Task: estimate the DFT-r2SCAN result for Sc₂Ta₂C₃ [C2/m, #12].
Answer: crystallographic density Dx 8.55 g/cm³, E_hull (compound itself excluded from the hull) 42 meV/atom, atomisation energy per atom 7.42 eV per atom and DOS at EF 0.39 per eV per atom